Computed values

Within r2SCAN, monoclinic GaAl$_2$N$_3$ [#8] is found to have an energy offset between the first and second valence bands of 0.01 eV.
ScMgPt5Si2 [P4/mmm] was studied in r2SCAN, where its volume per atom equals 16 Å3/atom.
Within r2SCAN, triclinic C$_{12}$H$_{12}$Cl$_2$N$_2$O$_4$S [#2] is found to have a band gap E$_g$ neglecting spin-orbit coupling (r2SCAN) of 3.65 eV.
Within r2SCAN, monoclinic Pd$_2$Pt$_3$Al$_2$ [#12] is found to have an optical dielectric constant (real part, 633 nm) of -5.2 and an ε″(633 nm) of 21.
monoclinic CePd3As2 [C2/m] was studied in r2SCAN, where its worst-axis resistivity scaling figure of merit ρ$_0$ × λ equals 48.2 ×10⁻¹⁶ Ω m².
Within r2SCAN+U+rVV10, rhombohedral Mn$_3$VI$_8$ [#166] is found to have a magnitude of the Mn spin magnetic moment with spin-orbit coupling of 4.63 Bohr magnetons and a magnitude of the V spin magnetic moment with spin-orbit coupling of 2.70 Bohr magnetons.
Within r2SCAN, α-Tb$_2$Si$_2$O$_7$ is found to have a distance between the nearest silicon and oxygen atoms of 1.59 Å and a distance between the nearest terbium and oxygen atoms of 2.20 Å.
tetragonal Zr$_4$Cr$_4$Si$_7$ [#139] was studied in r2SCAN, where its average Bader volume of Zr equals 14.2 Å^3, its average Bader volume of Cr equals 11.3 Å^3 and its average Bader volume of Si equals 18.2 Å^3.
monoclinic CaPtBr$_5$ [#15] was studied in r2SCAN+rVV10, where its formation enthalpy equals -1.1 eV/atom.
ScZrAsP [P4/mmm] was studied in r2SCAN, where its EFG tensor eigenvalue V$_{zz}$ for Sc equals 0.53 ×10²¹ V/m², its η$_Q$(Sc) equals 0.00, its magnitude of e²qQ/h at the Sc site equals 2.83 MHz, its highest Sc NQR frequency equals 0.606 MHz, its EFG tensor eigenvalue V$_{zz}$ for As equals -0.10 ×10²¹ V/m² and its η$_Q$(As) equals 0.00.
LiCa2ScSe4 [P2/m] was studied in r2SCAN, where its distance between the nearest scandium and selenium atoms equals 2.71 Å, its distance between the nearest lithium and selenium atoms equals 2.76 Å and its distance between the nearest calcium and selenium atoms equals 2.89 Å.
Within r2SCAN+rVV10, hexagonal SbTeCl [#186] is found to have a formation enthalpy of -0.6 eV/atom.
triclinic C$_6$H$_{10}$NNaO$_9$S [#2] was studied in r2SCAN+rVV10 shifted to the HSE06 gap, where its long-wavelength refractive index equals 1.74, its optical dielectric constant equals 3.02, its n at 589 nm equals 1.80, its birefringence Δn at long wavelengths equals 0.344, its optical anisotropy Δn (589 nm) equals 0.423 and its ν$_d$ equals 14.
Y6GeAs2Te3 [C2/m] was studied in r2SCAN+rVV10, where its reflectivity (450 nm) equals 31 %, its reflectivity (550 nm) equals 31 %, its reflectivity (633 nm) equals 30 % and its reflectivity (650 nm) equals 30 %.
Within r2SCAN, orthorhombic Y$_5$Ni$_2$Au$_2$ [#64] is found to have a L* value of 78, an a* of -1, a CIELAB yellow-blue coordinate b* of 2 and a C* of 2.
tetragonal CaPt$_2$AlGe [#129] was studied in r2SCAN, where its 3d-projected local density of states at the Fermi level per eV per calcium atom equals 0.39, its 5d-projected local density of states at the Fermi level per eV per platinum atom equals 0.49, its 3p-projected local density of states at the Fermi level per eV per aluminum atom equals 0.49, its 4s-projected local density of states at the Fermi level per eV per germanium atom equals 0.044 and its 4p-projected local density of states at the Fermi level per eV per germanium atom equals 0.56.
monoclinic Ba$_2$LaNpS$_6$ [#14] was studied in r2SCAN+rVV10, where its distance between the nearest neptunium and sulfur atoms equals 2.59 Å, its distance between the nearest lanthanum and sulfur atoms equals 2.82 Å and its distance between the nearest barium and sulfur atoms equals 3.14 Å.
rhombohedral Sc$_3$Ni$_8$In [#160] was studied in r2SCAN, where its modulus of elasticity in shear equals 66.3 GPa, its elastic modulus (E) equals 175 GPa, its ν equals 0.32, its volumetric mass density equals 7.45 g/cm^3, its bulk modulus equals 159 GPa and its Ranganathan–Ostoja-Starzewski anisotropy index equals 0.35.
YPt2Ge2 [C2/m] was studied in r2SCAN, where its reflectivity (450 nm) equals 42 %, its reflectivity (550 nm) equals 47 %, its reflectivity (633 nm) equals 54 % and its reflectivity (650 nm) equals 55 %.
monoclinic NaZr$_2$TiF$_{11}$ [#12] was studied in r2SCAN+U, where its magnetization equals 0.11 T.
orthorhombic Pd$_5$Bi [#67] was studied in r2SCAN, where its unscreened Drude plasma frequency ħω_p equals 3.82 eV, its smallest principal Drude plasma energy ħω_p equals 3.57 eV, its plasmonic FOM (−Re ε/Im ε) at 633 nm equals 0.45, its solar-weighted absorptance of an optically thick sample equals 34 %, its visible light transmittance of a 10 nm film equals 23 % and its bandwidth of hyperbolic dispersion equals 0.00 eV.
Within r2SCAN shifted to the HSE06 gap, Sr2HoSbO6 [P21/c] is found to have a long-wavelength refractive index of 1.87, an optical dielectric constant of 3.50, a n at 589 nm of 1.90, a birefringence Δn at long wavelengths of 0.009, an optical anisotropy Δn (589 nm) of 0.010 and a ν$_d$ of 49.
Within r2SCAN, UAl3 [Pm-3m] is found to have a Drude plasma energy ħΩ_p of 4.83 eV, an rms electron group velocity at E$_F$ of 5.82 ×10⁵ m/s and a product of resistivity and mean free path of 13.7 ×10⁻¹⁶ Ω m².
monoclinic La$_2$Ru$_2$Si [#15] was studied in r2SCAN, where its worst-axis resistivity scaling figure of merit ρ$_0$ × λ equals 37.0 ×10⁻¹⁶ Ω m².